formula; space group; system; method; distance between the Si-N neighbours that the load stretches most (at 0% shear strain) [Å]; distance between the Si-N neighbours that the load stretches most (at 1.4% shear strain) [Å]; distance between the Si-N neighbours that the load stretches most (at 3.5% shear strain) [Å]; distance between the Si-N neighbours that the load stretches most (at 7% shear strain) [Å]; distance between the Si-N neighbours that the load stretches most (at 10.5% shear strain) [Å]; distance between the Si-N neighbours that the load stretches most (at 14% shear strain) [Å]
Si3N4; P63/m; isostructural with β-Si3N4, shear plane (11-20), shear direction [0001], remaining stresses relaxed; r²SCAN; 1.729; 1.729; 1.730; 1.734; 1.740; 1.750